Compound; Space group; System; Method; Remark; Result
gallium–iridium neutral-atom pair in isolation; -; lowest electronic state found, unrestricted calculation; scalar-relativistic Hartree-Fock; unlike r2SCAN's; "net number of unpaired spins at a separation of 1.3 Å 2; net number of unpaired spins at a separation of 1.4 Å 2; net number of unpaired spins at a separation of 1.5 Å 2"
amorphous ternary oxide containing gallium and zinc in a mole ratio of 2 to 1; -; "Ga atom (bonded to 4 O; 3.52 Å from the defect) at an O vacancy holding one H (charge +1; as H on metal; the missing O was bonded to 3 Ga; nearest metals Ga at 1.8 Å, Ga at 2.0 Å, Ga at 2.3 Å, Zn at 3.2 Å and Ga at 3.3 Å)"; HSE06 on r2SCAN geometries; "such values missed their lab check; a learned potential made the glass"; ⁷¹Ga quadrupole coupling constant (C_Q) 20.5 MHz
potassium–rhodium neutral-atom pair in isolation; -; lowest-lying state found, central collision (b = 0), energy in the centre-of-mass frame; scalar-relativistic LDA; not checked against measurements; "apsis of the collision at 1 eV 1.674 angstrom; apsis of the collision at 3 eV 1.600 angstrom; apsis of the collision at 10 eV 1.453 angstrom; apsis of the collision at 30 eV 1.261 angstrom; apsis of the collision at 100 eV 1.014 angstrom; apsis of the collision at 300 eV 0.800 angstrom"
amorphous InGaZnO4 of low density (5.24 g/cm³); -; "O atom (bonded to 2 Ga and 1 Zn; 3.38 Å from the defect) at interstitial H (charge -1; as H on metal; nearest metals In at 1.7 Å, Ga at 3.1 Å, Ga at 3.5 Å, Zn at 3.7 Å and Ga at 3.7 Å)"; DFT-r2SCAN; "such values missed their lab check; a learned potential made the glass; usually not the lowest form at this charge"; "¹⁷O quadrupolar coupling constant C_Q 4.56 MHz; EFG asymmetry parameter η 0.30"
the gas-phase reaction Zr(MeCp)(OtBu)3 → Zr(MeCp)(OH)(OtBu)2 + Me2C=CH2; -; -; ωB97M(2)//PBE0-D3(BJ); not checked against measurements; Δ‡H at 298 K (one step) 247.7 kJ mol⁻¹
Sb-substituted InGaZnO₄ (R3m, 11.1% of the Ga sublattice, 1.4×10²¹ cm⁻³); -; Ga and Zn ordered into separate layers, periodic impurities in the neutral charge state, lattice vectors from r2SCAN before doping, SOC off; TASK on r2SCAN geometries; not checked against measurements; "mean energy of the Sb p level in the conduction band (above the valence band edge) 5.28 eV; bottom of the Sb p level in the conduction band (above the valence band edge) 5.03 eV; top of the Sb p level in the conduction band (above the valence band edge) 5.64 eV; filling of the Sb p level in the conduction band 0.0 %; share on Sb of the Sb p level in the conduction band 36 %"
amorphous mixed oxide of indium, gallium and zinc in the atomic proportions 1:3:6; -; "O atom (neighbours Zn at 1.93 Å (which has 3 O), Zn at 1.97 Å (4 O), Zn at 2.02 Å (4 O), Zn at 2.16 Å (4 O); 5.0 Å from the defect) at an O vacancy holding one H (charge 0; as H on metal; the missing O was bonded to 1 Ga and 3 Zn; nearest metals Ga at 1.8 Å, Zn at 2.0 Å, Zn at 2.0 Å, Zn at 2.6 Å and In at 3.3 Å)"; DFT-r2SCAN; "not checked against measurements; a learned potential made the glass; this form is never the stable one in HSE06"; "isotropic component of the ¹⁷O hyperfine tensor -59.7 MHz; ¹⁷O hyperfine coupling A_xx (smallest-magnitude principal value) -47.6 MHz; intermediate-magnitude ¹⁷O A-tensor principal component -47.8 MHz; principal ¹⁷O hyperfine coupling constant of largest magnitude -83.6 MHz"
amorphous form of In₂O₃; -; In atom (bonded to 5 O at 2.09 to 2.22 Å), quenched, defect-free, sample ID 1; HSE06 on r2SCAN geometries; "such values missed their lab check, which had only other elements; a learned potential made the glass"; ¹¹⁵In quadrupolar coupling constant C_Q 204 MHz
zinc blende Ge₀.₅Si₀.₅; F-43m; interstitial F (Fᵢ), ordered model, q = -1, n_def = 1×10²⁰ cm⁻³, without phonon-carrier scattering; HSE06 (partly with r2SCAN force constants) + T-matrix and Boltzmann transport; "the same calculation in r2SCAN missed its lab check on dopants that give free carriers; the real, disordered material conducts heat much less well"; "relative decrease in lattice thermal conductivity κ_L at 300 K 32 %; thermal resistivity increment ΔW (300 K) 3.5 m K/kW"
amorphous In-Ga oxide (In:Ga = 1:1); -; "O atom (bonded to 1 In and 2 Ga; 1.72 Å from the defect) at an O vacancy (charge +2; the missing O was bonded to 1 In and 2 Ga; nearest metals Ga at 1.9 Å, In at 2.5 Å, Ga at 2.7 Å, In at 3.4 Å and Ga at 3.5 Å)"; LAK on r2SCAN geometries; "such values missed their lab check; a learned potential made the glass; includes a lasting rearrangement of the glass"; ¹⁷O quadrupolar coupling constant C_Q 4.95 MHz
gaseous Ru(acac)2(CO); -; name: bis(acetylacetonato)(carbonyl)ruthenium; ωB97M-V without VV10//ωB97X-D3(BJ); not checked against measurements; average static electronic dipole polarizability 28.9 Å³
reaction of adsorbed Ta(NH₂)I₄ with adsorbed H to form adsorbed Ta(NH₂)I₃ and HI on the N-terminated (10-11) surface of ε-TaN; -; -; harmonic transition-state theory on optB88-vdW//rev-vdW-DF2; "the same calculation in rev-vdW-DF2 missed its lab check on barriers; close to its periodic image, so may depend on the cell's size; the barrier may be far too high, as the path may not begin at the reactant's lowest pose; no saddle, and the path may rise further"; "log₁₀(k_1/s⁻¹), forward step, per site with θ = 1 for each adsorbed reactant, T = 200 °C -21.9; log₁₀(k_1/s⁻¹), forward step, per site with θ = 1 for each adsorbed reactant, T = 300 °C -15.7; log₁₀(k_1/s⁻¹), forward step, per site with θ = 1 for each adsorbed reactant, T = 400 °C -11.4; 300 °C reverse rate constant per site at unit coverages, log10(k/s⁻¹) -5.5"
the reaction Ru(EtCp)(dmpd)* → Ru(cyclo[C(CHCH3)CHCHCHCH])(dmpd)* + H* on Ru(0001) precovered with 0.6 (EtCp) per nm²; -; 1.59 nm² cell, dmpd: 2,4-dimethylpentadienyl; harmonic transition-state theory on r2SCAN+rVV10//rev-vdW-DF2; "the same calculation in rev-vdW-DF2 missed its lab check on clean surfaces' barriers; may be too fast, as any rise to the separated fragments isn't counted"; "decadic logarithm of the forward rate coefficient in s⁻¹ at 200 °C 10.9; decadic logarithm of the forward rate coefficient in s⁻¹ at 300 °C 11.3; decadic logarithm of the forward rate coefficient in s⁻¹ at 400 °C 11.6"
gaseous BH3(NHMe2); -; name: (dimethylamine)trihydridoboron; ωB97X-D3(BJ); -; zero-point energy 3.475 eV
W(CH₃)₃(CH)/W(110) adsorption system; -; -; r2SCAN+rVV10//rev-vdW-DF2; the same calculation in rev-vdW-DF2 missed its lab check; reaction energy of formation from solid tungsten, gaseous CH₄ and gaseous H₂ 1.51 eV
polar orthorhombic (Pca21) Hf₀.₅Zr₀.₅O₂ with Al on 3.12% of the cation sites and Ta on 3.12% of the cation sites; -; fully relaxed Hf₁₅Zr₁₅AlTaO₆₄ supercell, one special quasi-random structure; DFT (LDA); not checked against measurements; "bulk modulus K (VRH) 225 GPa; Hill shear modulus, G_H 112 GPa"
wurtzite-type AlN with lanthanum substituted on 33.3% of the cation sites; -; (0001) film, -3% biaxial strain, one Al₃₂La₁₆N₄₈ SQS; r2SCAN+rVV10; -; "average volume per cation 25.77 Å³; c/a ratio 1.692; average internal cell parameter u, in units of c 0.3725; average in-plane stress (positive = tensile, negative = compressive) -7.5 GPa"
gas-phase dissociative ionization e⁻ + InMe2(acac) → InMe2 + acac⁺ (rearranged) + 2 e⁻; -; acac: acetylacetonato; ωB97M-V//ωB97X-D3(BJ); not checked against measurements; minimum energy thermochemically required for the reaction at 0 K 12.40 eV
the reaction CFCCHC(CF2)O* → CF2CCHCCF* + O* on Al-terminated θ-CuAl2(001); -; -; r2SCAN+rVV10//rev-vdW-DF2; not checked against measurements; reaction energy for separately adsorbed reactants and products -1.19 eV
silicon; Fd-3m; C on an interstitial site at the Frank sessile partial dislocation of interstitial type, Burgers vector 1/3⟨111⟩, line along ⟨110⟩, fault plane (111), core structure: 5/7 ring, with every atom fourfold, one defect per 15.4 Å of line; HSE06 on r2SCAN geometries; the same calculation in r2SCAN missed its lab check; "defect–dislocation interaction energy, attraction counted as positive, Fermi energy 0.19 eV above the valence band edge 2.56 eV; defect–dislocation interaction energy, attraction counted as positive, Fermi energy 0.8 eV above the valence band edge 2.70 eV"
anatase (titanium dioxide); -; Fe-on-Ti substitution (Fe_Ti), charge -1, spin 5/2, about D2d symmetry, nucleus: Fe with 6 O at 1.98 to 2.04 Å, part of the defect and with the most spin; r2SCAN on HSE06 geometries; -; net spin within the atom's Voronoi cell 4.150 electrons
freestanding 1T-HfS₂ monolayer with one Ti adatom; -; -; r2SCAN+rVV10+SOC; "depends on the cell's size; such values missed their lab check"; "acceptor ionization energy (0/-) 1.57 eV; charge-state transition level (0/-) under the CBM 0.00 eV; (0/-1) charge transition level relative to the vacuum level -5.08 eV"
dissociative electron capture by GeH(OH)₃ in the gas phase giving GeH(OH)₂ + OH⁻; -; -; ωB97M-V//ωB97X-D3(BJ); not checked against measurements; minimum energy thermochemically required for the reaction at 0 K 2.76 eV
LaBi; Fm-3m; r2SCAN structure; DFT-r2SCAN; "without dispersion, so weakly bound layers or chains may lie too far apart; its Fermi surface is small, so slight doping could change this greatly"; "Sharvin conductance per unit area through the (001) plane 0.0264 ×10¹⁵ S/m²; Sharvin conductance per unit area through the (110) plane 0.0273 ×10¹⁵ S/m²; Sharvin conductance per unit area through the (111) plane 0.0277 ×10¹⁵ S/m²"
the reaction TiCpCl3* → TiCpCl2* + Cl* on Al-terminated γ-TiAl(110); -; -; harmonic transition-state theory on rev-vdW-DF2; "this method missed its lab check on barriers; only an estimate, as no saddle converged"; "decadic logarithm of the forward rate coefficient in s⁻¹ at 200 °C 9.9; decadic logarithm of the forward rate coefficient in s⁻¹ at 300 °C 10.2; decadic logarithm of the forward rate coefficient in s⁻¹ at 400 °C 10.4; 300 °C reverse rate constant per site at unit coverages, log10(k/s⁻¹) 3.6; log10 of the fraction of gas-phase collisions with the surface that lead to reaction at 300 °C 0.0"
dicobalt hexacarbonyl tert-butylacetylene adsorbed on amorphous SiO2 with 4.1 OH per nm²; -; molecular adsorption, coverage 0.69 nm⁻²; HSE06-D3//r2SCAN+rVV10; "the same calculation in r2SCAN+rVV10 missed its lab check; one small patch, and a learned potential made the glass; the surface is metastable, as it has a lower form"; E_ads (negative for stable adsorption) -1.11 eV
hydroxylated α-Al2O3(0001), with 15.3 bridging OH per nm²; -; "surface Al atom (bonded to 6 O; 1.2 Å below the surface's top heavy atom; one of 7 alike)"; PBEsol ΔSCF on r2SCAN+rVV10 geometries; -; Al 2p3/2 chemical shift referenced to the substrate's own Al 2p3/2 line 0.28 eV
α-AlF₃ (01-12) surface with one additional AlF₃ unit on it; -; ligand transfer F* + SiBr4 → Br* + SiFBr3, which hands Br to the added Al atom (originally bonded to 5 F), lateral cell area of 1.92 nm²; transition-state theory on RPBE//r2SCAN+rVV10; "r2SCAN+rVV10 missed its lab check on barriers; a higher saddle may lie on the way; a lower path may exist; the barrier may be largely the molecule's release from another site"; "log10 of the rate in s⁻¹ at which a free site reacts over the barrier with the gas at 1 Torr, 150 °C -15.7; log10 of the rate in s⁻¹ at which a free site reacts over the barrier with the gas at 1 Torr, 250 °C -12.5; log10 of the rate in s⁻¹ at which a free site reacts over the barrier with the gas at 1 Torr, 350 °C -10.3"
O-covered Al(100) at a coverage of 25.1 O atoms/nm², starting from the clean surface; -; removal of one surface atom as AlO(g), lateral cell area of 1.27 nm²; r2SCAN+rVV10; "not checked against measurements; a rebuilt layer, which a real surface needn't reach; an upper bound"; ΔE_rem (minimum over sites found, any ligands supplied by the surface) 8.25 eV
the gas-phase insertion BCl3 + SiCl2 → BCl2SiCl3; -; -; ωB97M-V//ωB97X-D3(BJ); -; "Eckart tunneling correction factor for the highest transition state at 100 °C 1; Eckart tunneling correction factor for the highest transition state at 200 °C 1; Eckart tunneling correction factor for the highest transition state at 300 °C 1; Eckart tunneling correction factor for the highest transition state at 400 °C 1"
Ir(CH₂CHCH₂)₂(ads) → Ir(CH₂CHCH₂)(CH₂CCH₂)(ads) + H(ads) on the Ir(111) surface; -; -; rev-vdW-DF2; "this method missed its lab check; the barrier may be far too high, as the path may not begin at the reactant's lowest pose"; intrinsic activation energy of the surface step, from the adsorbed reactant 0.50 eV
m-ZrO₂(-111) hydroxylated with 4.5 bridging OH nm⁻²; -; "reaction O-H* + Ru(EtCp)2 → O-Ru(EtCp)* + EtCpH (Ru(EtCp)2 = bis(ethylcyclopentadienyl)ruthenium) at a full inhibitor layer of aniline (bound by aniline + OH* → C6H6N* + H2O; 2.3 per nm²), lateral cell area 1.33 nm², under 10 Pa of gas"; transition-state theory on rev-vdW-DF2//r2SCAN+rVV10; "not checked against measurements; from a constrained structure, not a true saddle; with estimated vibrations"; "E_a(from adsorbed state, 250 °C) in the Arrhenius rate law 1.89 eV; log10 of the first-order rate constant for reaction of the adsorbed species, in s⁻¹, at 250 °C -5.7; log10 of the reactive sticking coefficient at 250 °C -16.7"